DFT results

Sr₂Pd₄As₃Sb (P4̄m2), neutral antisite antimony on the palladium sublattice (Sb(Pd)) (site 1 of 3), 30-atom supercell, referenced to the pure elements by mBEEF (remark: doubtful: it includes the strain energy of another functional's geometry) -> ΔEf 1.5 eV
Ca₃ZnAl₃Sn₂ (P31m), neutral zinc interstitial (Znᵢ), 27-atom supercell, referenced to the pure elements by DFT (LDA) (remark: doubtful: it includes the strain energy of another functional's geometry) -> ΔEf 1.1 eV
ZrNbCN (P3m1), neutral nitrogen interstitial (Nᵢ), 36-atom supercell, referenced to the pure elements by rev-vdW-DF2 (remark: doubtful: it includes the strain energy of another functional's geometry) -> ΔEf 2.8 eV
LuF₃ (lutetium fluoride) (Pm3̄m), neutral lutetium interstitial (Luᵢ), Lu-rich limit, 32-atom supercell by DFT-r2SCAN -> ΔEf 3.9 eV
KCuH₂ (I4̄2d), neutral hydrogen vacancy (V(H)), 32-atom supercell, referenced to the pure elements by WC (remark: doubtful: it includes the strain energy of another functional's geometry) -> ΔEf 1.5 eV
Mg₂Cd₂ZnTe₅ (I4̄m2), neutral zinc vacancy (V(Zn)), 50-atom supercell, referenced to the pure elements by vdW-DF-C09 (remark: doubtful: it includes the strain energy of another functional's geometry) -> ΔEf 2.6 eV
LiO (lithium peroxide) (P6̄m2), neutral lithium vacancy (V(Li)) (site 1 of 2), O-rich limit, 48-atom supercell by optB86b-vdW (remark: doubtful: it includes the strain energy of another functional's geometry) -> ΔEf 0.3 eV
Rh₂CoAl₄ (P4/mmm), neutral antisite cobalt on the rhodium sublattice (Co(Rh)) (site 2 of 2), 28-atom supercell, referenced to the pure elements by MACE-MPA-0 (machine-learned potential) -> ΔEf 1.0 eV